Calculated properties

chalcopyrite ZnSiAs2 (I-42d) (carriers: electrons) was studied in HSE06, where its me* (HSE06 w/o SOC, lightest direction) equals 0.30 mₑ, its HSE06 electron effective mass along the heaviest direction without SOC equals 0.55 mₑ, its assured m*_DOS,e (HSE06, no SOC) equals 0.43 mₑ, its n-type Fermi surface complexity factor Nv*K* (HSE06 without SOC) equals 2.0, its assured n-type complexity factor calculated with HSE06 neglecting spin-orbit interaction equals 1.3 and its minimum vertical separation between the two lowest conduction bands near the CBM (HSE06 without SOC) equals 0.19 eV.